[r²SCAN] Mo2TmCsO8 (space group P-3m1): mean atoms-in-molecules (AIM) charge on Cs = 0.91 e, mean atoms-in-molecules (AIM) charge on Tm = 2.31 e, mean atoms-in-molecules (AIM) charge on Mo = 2.73 e, mean atoms-in-molecules (AIM) charge on O = -1.09 e
[r²SCAN] ZnNi3 (space group I4/mmm): mean atoms-in-molecules (AIM) charge on Ni = -0.09 e, mean atoms-in-molecules (AIM) charge on Zn = 0.28 e
[r²SCAN] YbRu (space group Pm-3m): mean atoms-in-molecules (AIM) charge on Yb = 1.30 e, mean atoms-in-molecules (AIM) charge on Ru = -1.30 e
[r2SCAN+rVV10] RbYI4 (space group C2/c): mean atoms-in-molecules (AIM) charge on Rb = 0.85 e, mean atoms-in-molecules (AIM) charge on Y = 1.98 e, mean atoms-in-molecules (AIM) charge on I = -0.71 e
[r²SCAN] MoErB4 (space group Pbam): mean atoms-in-molecules (AIM) charge on Er = 1.70 e, mean atoms-in-molecules (AIM) charge on Mo = 0.74 e, mean atoms-in-molecules (AIM) charge on B = -0.61 e
[r²SCAN] RhCrCuSe4 (space group Imma): mean atoms-in-molecules (AIM) charge on Cu = 0.48 e, mean atoms-in-molecules (AIM) charge on Cr = 1.23 e, mean atoms-in-molecules (AIM) charge on Rh = 0.36 e, mean atoms-in-molecules (AIM) charge on Se = -0.52 e
[r²SCAN] Sc8NSe4S3 (space group R-3m): mean atoms-in-molecules (AIM) charge on Sc = 1.61 e, mean atoms-in-molecules (AIM) charge on N = -2.14 e, mean atoms-in-molecules (AIM) charge on Se = -1.43 e, mean atoms-in-molecules (AIM) charge on S = -1.68 e
[r²SCAN] CaVO(AsO4) (space group P21): mean atoms-in-molecules (AIM) charge on Ca = 1.66 e, mean atoms-in-molecules (AIM) charge on V = 1.90 e, mean atoms-in-molecules (AIM) charge on As = 2.81 e, mean atoms-in-molecules (AIM) charge on O = -1.27 e